First-principles data

ZnInGaO4 (R3m), Er on In's site, ordered model, neutral, 1e20 defects/cm³, 300 K, relaxation-time approximation by r²SCAN + T-matrix and Boltzmann transport (remark: this method missed its lab check; the real, disordered material conducts heat much less well) => phonon frequency at 50% thermal conductivity accumulation 1.6 THz, phonon mean free path ℓ at which the normalised accumulated κ is 50% 190 nm
CH3(ads) → CH2(ads) + H(ads) on C54-TiSi2(131) (Si/Ti termination, a < b < c) by harmonic transition-state theory on r²SCAN+rVV10//rev-vdW-DF2 (remark: the same calculation in rev-vdW-DF2 missed its lab check on barriers) => log10 k_fwd (s⁻¹) at 200 °C 5.0, log10 k_fwd (s⁻¹) at 300 °C 6.3, log10 k_fwd (s⁻¹) at 400 °C 7.3, lg(k_rev/s⁻¹) at 300 °C, site-normalised, unit coverages 5.7
SrCu2Ge2 (I4/mmm), r2SCAN structure by r²SCAN + Boltzmann transport with a constant relaxation time (remark: this method missed its lab check on Hall coefficients for a constant mean free path) => weak-field ordinary Hall coefficient at 295 K with the magnetic field along the a axis 1.48 ×10⁻¹⁰ m³/C, weak-field ordinary Hall constant at 295 K for a c-axis field (positive if hole-like) -0.259 ×10⁻¹⁰ m³/C, ordinary Hall coefficient R0 in the weak-field limit at 295 K, averaged over directions (negative for electron-like carriers) 0.901 ×10⁻¹⁰ m³/C
bare Cu(111), (cyclopentadienyl)tris(dimethylamido)hafnium adsorbed on a full inhibitor layer of butylphosphonic acid (bound by BuPO3H2 → PC4H10O3* + ½ H2; 5.4 per nm²), less one molecule per cell,, 1.48 nm² cell by r²SCAN+rVV10 (remark: the reference layer relaxed to a lower form) => closest Hf···H contact, Hf of the molecule to H of an inhibitor 3.27 Å, z(Hf, precursor) − z(top heavy atom, undisturbed layer) 3.5 Å, Bader charge of the adsorbate 0.01 e
SiMe4 adsorbed on Si(100)-(2×1), with one H on each dimer atom, molecular adsorption, coverage 0.85 nm⁻² by HSE06-D3//r²SCAN+rVV10 (remark: not checked against measurements) => energy of adsorption, negative when adsorption is favorable -0.39 eV
interstitial O2 in a-InGaZnO with In:Ga:Zn = 2:1:1, cavity-adjacent position occupied in the 0 charge state by spin-triplet O2, both O atoms uncoordinated by metal by HSE06 (relaxed in HSE06) (remark: a learned potential made the glass; not checked against measurements, and a related check on crystals missed; one site in one model) => effective electron–electron correlation energy U 0.46 eV
cubic tantalum carbide (TaC) (Fm-3m, cubic), N_i center, p(N2) = 1 bar, compound formation neglected by r²SCAN+rVV10 on rescaled r²SCAN geometries (remark: not checked against measurements) => log10 of the nitrogen solubility (atoms per host atom) at 100 °C -56.1, log10 of the nitrogen solubility (atoms per host atom) at 400 °C -33.0, log10 of the nitrogen solubility (atoms per host atom) at 800 °C -22.2
reaction of adsorbed MoCl4 with adsorbed Si to form adsorbed MoCl3 and adsorbed SiCl on the Si-terminated (112) surface of MoSi2 in the tetragonal structure by harmonic transition-state theory on r²SCAN+rVV10//rev-vdW-DF2 (remark: the same calculation in rev-vdW-DF2 missed its lab check on barriers; the surface itself rearranges) => log10 of the site-normalized forward rate constant in s⁻¹ at unit coverages, 200 °C 1.7, log10 of the site-normalized forward rate constant in s⁻¹ at unit coverages, 300 °C 3.5, log10 of the site-normalized forward rate constant in s⁻¹ at unit coverages, 400 °C 4.8, lg(k_rev/s⁻¹) at 300 °C, site-normalised, unit coverages -10.3